Simulation summary

Crystal & Space group & Theory & Remark & Magnetic moment per atom [Bohr magnetons per atom] \\
\hline
monoclinic OsCl$_5$ & C2/m & r2SCAN & - & 0.00 \\
tetragonal Mn$_2$Zr$_5$N$_8$ & I4/mmm & r2SCAN & - & 0.54 \\
orthorhombic Ra$_3$IBr$_5$ & Amm2 & r²SCAN+rVV10 & - & 0.00 \\
K8Ge3V13O40 & P1 & r²SCAN+U & the magnetic order is undecided & 0.05 \\
monoclinic CsCoMn$_2$O$_6$ & C2/m & r²SCAN+U & - & 0.60 \\
cubic ZrPd$_2$Cd & Fm$\bar{3}$m & r2SCAN & - & 0.00 \\
NaGaTe₂ & No. 140 & r²SCANh & - & 0.00 \\
monoclinic IrTcF$_8$ & C2/c & r2SCAN & - & 0.00 \\
KOsO2F2 & C2221 & r²SCAN+rVV10 & - & 0.00 \\
orthorhombic CoCrBr$_4$ & P2$_1$2$_1$2 & r²SCAN+U+rVV10 & - & 0.00 \\
orthorhombic ordered Mg$_{0.75}$Zn$_{0.25}$S & Cmmm & r²SCANh & - & 0.00 \\
hexagonal Ba$_5$Ca & P6$_3$/mmc & r2SCAN & - & 0.06 \\